First-principles data

| crystal | space group | method | result | observed |
|---|---|---|---|---|
| InBPAs | P4̄m2, No. 115 | PET-MAD-S 1.6 (machine-learned potential) | C44 56.75 GPa; ν (Hill average) 0.280; Vickers hardness predicted by an empirical model 7.210 GPa; longitudinal wave velocity of the polycrystalline aggregate 5.547 km s⁻¹; transverse elastic wave velocity in the polycrystal 3.067 km s⁻¹; Debye temperature from elastic constants 381.7 K | - |
| TiZrHfN₃ | P3m1, No. 156 | PET-OMAD-S (machine-learned potential) | C44 187.1 GPa; ν (Hill average) 0.260; longitudinal wave velocity of the polycrystalline aggregate 6.904 km s⁻¹; transverse elastic wave velocity in the polycrystal 3.935 km s⁻¹; Debye temperature from elastic constants 588.2 K | - |
| W | - | revTPSS | C44 162.1 GPa; ν (Hill average) 0.285; longitudinal wave velocity of the polycrystalline aggregate 5.329 km s⁻¹; transverse elastic wave velocity in the polycrystal 2.924 km s⁻¹; Debye temperature from elastic constants 386.5 K | C44 = 151.4 GPa (cubic, single crystal, 293 K), Poisson's ratio = 0.278 (treated as isotropic solid), longitudinal speed of sound = 5.41 km/s (bulk (plate) velocity, drawn), transverse speed of sound = 2870 m/s (bcc), Debye temperature = 310 K (approximate value) |
| Al₃P₂As | I4̄m2, No. 119 | MACE-MPA-0 (machine-learned potential) | C44 58.04 GPa; ν (Hill average) 0.304; Vickers hardness predicted by an empirical model 6.348 GPa; longitudinal wave velocity of the polycrystalline aggregate 7.300 km s⁻¹; transverse elastic wave velocity in the polycrystal 3.872 km s⁻¹; Debye temperature from elastic constants 463.3 K | - |